Calculated properties

formula & system & theory & remark & energy of the transition state less that on the clean surface, both relative to the gas [eV] \\
\hline
reaction Cu(acac)2* → Cu(acac)* + acac* on Al-terminated θ-CuAl2(001) precovered with 5.5 CH3 per nm² & 1.83 nm² cell, acac: acetylacetonate & rev-vdW-DF2 & this method missed its lab check on clean surfaces' barriers; the saddle has no imaginary mode on a rigid slab; the surface itself rearranges; the layer rearranges into a higher form than its reference, and a lower one may exist; the clean surface's value is doubtful; it binds differently on the clean surface & 1.29 \\
reaction Ru(chd)(CO)3* → Ru(CO)3* + chd* on Ru(0001) precovered with 7.5 H per nm² & 1.59 nm² cell, chd: 1,3-cyclohexadiene & RPBE//rev-vdW-DF2 & DFT didn't follow the whole path; the clean surface's value is doubtful & 0.10 \\
transfer of one hydrogen atom from NH$_3$* to the surface, leaving NH$_2$*, on Mo(110) initially covered with 2.3 Cp rings/nm² & 1.75 nm² cell & optB88-vdW//rev-vdW-DF2 & the same calculation in rev-vdW-DF2 missed its lab check on clean surfaces' barriers; the clean surface's cell may differ in width & 0.12 \\
reaction CH3OH* → CH3* + OH* on Ir(111) precovered with 1.9 (EtCp) per nm² & 1.61 nm² cell & r2SCAN+rVV10//rev-vdW-DF2 & the same calculation in rev-vdW-DF2 missed its lab check on clean surfaces' barriers; it binds differently on the clean surface; the clean surface's cell may differ in width & -0.13 \\
the reaction Rh(EtCp)* → Rh(cyclo[C(CHCH3)CHCHCHCH])* + H* on Rh(111) precovered with 4.0 N per nm² & 1.01 nm² cell & RPBE//rev-vdW-DF2 & it binds differently on the clean surface & -0.05 \\
elementary step MoOCl$_4$* → MoCl$_4$* + O* on the Si termination of tetragonal MoSi$_2$(112) at 19.4 nm⁻² Mo precoverage & 1.24 nm² cell & optB88-vdW//rev-vdW-DF2 & the same calculation in rev-vdW-DF2 missed its lab check on clean surfaces' barriers; the barrier may be far too high, as the path may not begin at the reactant's lowest pose; the surface itself rearranges; the layer rearranges into a lower form than its reference; only an estimate, as no saddle converged; the clean surface's value is doubtful & -4.55 \\